## CoNi (space group R-3m)
WC results
theoretical band gap: 0.00 eV

## RuRh4Ni5 (space group #156)
LDA results
DOS within ~0.2 eV of EF: 1.778 states/eV per atom
spin polarization near the Fermi level: -29.38 %
largest local magnetic moment (spin contribution): 0.709 μ_B

## Na2AlH5 (space group #123)
DD-PBE0 results
theoretical band gap: 4.37 eV

## Ni4Ag5 (space group #139)
PBEsol results
remark: without LO-TO splitting
maximum zone-center phonon frequency (no LO-TO splitting): 251 1/cm

## As2S2Te (space group #139)
r²SCAN results
DOS within ~0.2 eV of EF: 0.305 states/eV per atom

## Cu5AgP (space group #123), +6.75% [110]/[001] shear strain
MS2 results
DOS within ~0.2 eV of EF: 0.346 states/eV per atom
E_strained − E_unstrained: 8.105 meV per atom
shear stress component: 3.114 GPa

## BaNiSe2O8 (space group #148)
r²SCAN results
unit cell dimension a: 4.998 Å
lattice constant c: 22.55 Å
density: 4.922 g cm⁻³
average nearest-neighbour interatomic distance: 1.798 Å

## Zr5Ta (space group #189)
WC results
DOS within ~0.2 eV of EF: 1.383 states/eV per atom

## selenium dioxide (SeO2) (space group #19), P = 3 GPa
HSE06+D3 results
unit cell dimension a: 4.195 Å
b lattice parameter: 4.863 Å
lattice constant c: 7.897 Å
density: 4.575 g cm⁻³
average nearest-neighbour interatomic distance: 1.673 Å
smallest first-neighbour distance of oxygen: 1.622 Å
measured: SeO2 (downeyite, P42/mbc) at ambient pressure: density 4.161 g/cm³ (X-ray)

## LiYbO2 (space group I41/amd)
HSE06 results
remark: 4f levels left out
theoretical band gap: 6.27 eV

## CaLaZn (space group #107), ε_[100] = +0.8%, uniaxial
r²SCAN results
DOS within ~0.2 eV of EF: 0.869 states/eV per atom
average band velocity magnitude at EF: 2.799 10⁵ m/s
E_strained − E_unstrained: 0.351 meV per atom
σ (uniaxial, tension positive): 0.377 GPa

## CsAgAu2Se2 (space group #12), +1.6% isotropic strain within the (001) plane
r²SCAN results
electron effective mass: 0.37 m0